scandium-doped wurtzite GaN (16.7% of cation sites), (0001) film at 0% biaxial strain, one quasi-random Ga40Sc8N48 cell, uniform polarization reversal through the layered hexagonal structure; r2SCAN (remark: the same calculation in r2SCAN+rVV10 missed its lab check; real films switch at far lower fields); intrinsic coercive field from the path's steepest slope (forward): 35.3 MV/cm; intrinsic coercive field from the path's steepest slope (backward): 35.7 MV/cm
polar orthorhombic (Pca21) HfO2, (001) film at -3% biaxial strain, uniform polarization reversal through the tetragonal structure; r2SCAN (remark: the same calculation in r2SCAN+rVV10 missed its lab check; real films switch at far lower fields); intrinsic coercive field from the path's steepest slope (forward): 22.3 MV/cm; intrinsic coercive field from the path's steepest slope (backward): 21.7 MV/cm
wurtzite Al0.75Sc0.25N with Y on 8.33% of the cation sites, (0001) film at +2% biaxial strain, one quasi-random Al32Sc12Y4N48 cell, uniform polarization reversal through the layered hexagonal structure; LDA (remark: the same calculation in r2SCAN+rVV10 missed its lab check; real films switch at far lower fields); intrinsic coercive field from the path's steepest slope (forward): 14.0 MV/cm; intrinsic coercive field from the path's steepest slope (backward): 12.6 MV/cm
wurtzite AlN with Lu on 33.3% of the cation sites, (0001) film at -3% biaxial strain, one quasi-random Al32Lu16N48 cell, uniform polarization reversal through the layered hexagonal structure; LDA (remark: the same calculation in r2SCAN+rVV10 missed its lab check; real films switch at far lower fields); intrinsic coercive field from the path's steepest slope (forward): 49.4 MV/cm; intrinsic coercive field from the path's steepest slope (backward): 47.5 MV/cm